| Compound | Symmetry | Case | Functional | Remark | Result |
|---|---|---|---|---|---|
| Ta2AlC | P63/mmc | Pt on the Al site | r2SCAN meta-GGA | not checked against measurements | solution energy (against bulk Pt and bulk Al) -0.26 eV |
| AlCl3 on Br-precovered (7.3 nm⁻²) Al-terminated γ-TiAl(110) | - | slab cell with a surface area of 1.37 nm² | rev-vdW-DF2 | the surface itself rearranges; an adsorbed state may be short-lived; the layer has a lower arrangement that the search missed; may include a further rebuilding of the surface | net Bader charge on the adsorbate -0.07 e; work function change on adsorption 0.23 eV; highest harmonic wavenumber of the adsorbate 580 cm-1 |
| polar o-phase (Pca21) ZrO2 (111) film with 6 layers of metal ions and vacuum on both sides | - | polar axis c, with 1 × (OH⁻ added on the positive face and H⁺ added on the negative face), doped with 1 Al for Zr and 1 interstitial H per 46 Å² cell, dopants in the middle layers | r2SCAN+rVV10 | not checked against measurements; sensitive to the arrangement of H; the k-mesh can miss a band edge | ionisation energy (polarization's positive face) 6.55 eV; ionisation energy (polarization's negative face) 6.27 eV; electron affinity (polarization's positive face) 2.45 eV; electron affinity (polarization's negative face) 2.17 eV; calculated band gap (counting any surface states) 4.1 eV |
| reaction Ti(N(CH3)2)2Cl* → Ti(N(CH3)2)Cl* + N(CH3)2* on Si/Ti-terminated C54-TiSi2(131) (axes a < b < c) | - | - | RPBE//rev-vdW-DF2 | - | activation barrier from the adsorbed reactant 1.08 eV |
| In_Ru substitutional defect in amorphous Ru72B28 | - | site-averaged | RPBE on r2SCAN geometries | not checked against measurements; a learned potential made the glass; some hops differ from the host atom's; sites were chosen for an easy hop of the host's atom | binding energy to a neighbouring Ru vacancy (positive if they attract) 0.57 eV |
| gas-phase ligand exchange between RhCl3 and GeH4 to form RhHCl2 and GeH3Cl | - | - | r2SCAN-D4//ωB97X-D3(BJ) | not checked against measurements; a ground state's spin is unsure; a lower saddle may exist | transition-state enthalpy at 298 K (relative to the separated reactants, singlet path, step 2 of 2) -86.9 kJ/mol |
| amorphous In-Ga-Zn oxide (In:Ga:Zn = 1:3:6) | - | Zn atom (bonded to 4 O at 1.96 to 1.99 Å), defect-free, quenched sample 6 | LAK on r2SCAN geometries | such values missed their lab check; a learned potential made the glass | quadrupole coupling C_Q of ⁶⁷Zn 23.6 MHz |
| HfO2(001) (monoclinic, hydroxylated, bridging OH at 7.6 nm⁻²) | - | C atom (in C4HF6; bonded to 2 F and C) of reacted hexafluorobutadiene (turned into C4HF6 (with H from the slab, on Hf and O)), at a coverage of 0.95/nm² | r2SCAN on r2SCAN+rVV10 geometries | other products may be lower; less sure, as electrons probably drifted into a level that the hole pulls down | Bader charge of C (with the core hole, counting its charge) 0.28 e; adsorbate's gain of Bader electrons with the core hole (which overstates the charge transfer) 0.19 |
| silanol-terminated SiO2 (α-cristobalite, (101) face) with 4.9 single ≡Si–OH sites per nm² | - | O atom (in C3H9O4Si; bonded to C and Si; accepting an H bond from O) of the adsorbed product of the step O-SiMe2(OMe)* + O3 → O-SiMe(OMe)(OOOMe)* (earlier: SiMe2(OMe)2 binds at O-H and loses OMe as MeOH), at a coverage of 0.61/nm² | r2SCAN on r2SCAN+rVV10 geometries | the product may have lower forms | Bader charge of O (ground state) -1.38 e; Bader charge of O (with the core hole, counting its charge) -0.78 e; adsorbate's gain of Bader electrons with the core hole (which overstates the charge transfer) 0.10 |
| gas-phase dissociative ionization e⁻ + Y(NH2)(OEt)2 → Y(OEt)2 + NH2⁺ + 2 e⁻ | - | - | B2GP-PLYP-D3(BJ)//ωB97X-D3(BJ) | not checked against measurements | thermochemical threshold energy at 0 K 15.05 eV |
| adsorbate-free Ir (111) facet | - | surface Ir atom (bonded to H and 9 Ir; level with the adsorbate-free surface's top heavy atom; one of 3 alike) beside the adsorbed product of the step OMe* → H2C=O* + H* (earlier: OMe is adsorbed alone), at a coverage of 0.98/nm² | r2SCAN ΔSCF on r2SCAN+rVV10 geometries | the product may have lower forms | core-level Ir 4f7/2 binding energy (from the Fermi level, calibrated to one measured line) 60.35 eV; core-level Ir 4f7/2 binding-energy shift (relative to the substrate's own line) -0.46 eV; initial-state part of the Ir 4f7/2 shift (relative to the substrate's own line) -0.47 eV; final-state (screening) part of the Ir 4f7/2 shift (relative to the substrate's own line) 0.01 eV |
| otherwise chlorine-covered germanium (001)-(2×1) surface | - | reaction F* + H* → HF(g) (recombinative desorption) at the two atoms of one dimer (Ge-F and Ge-H), in-plane supercell area 2.56 nm² | rev-vdW-DF2//r2SCAN+rVV10 | not checked against measurements | reaction energy (to the separated products) 1.19 eV; reaction energy (to the adsorbed products, before desorption) 0.62 eV; desorption energy of the gaseous product 0.57 eV |